According to r²SCAN, tetragonal CoNi12Ga3 [P4/mmm, no. 123] has a volume of 11.0 Å³ per atom. At the r²SCAN level, tetragonal InGa2AlP4 [P-42m, no. 111] shows a volume of 21.6 Å³ per atom. At the LDA level, hexagonal Mg4IrAuIn2 [P-6m2, no. 187] shows a volume of 19.2 Å³ per atom. According to r²SCAN, La8As4Sb3P [I4/mmm] (+1.5% uniaxial strain along [001]) has a volume of 31.9 Å³ per atom.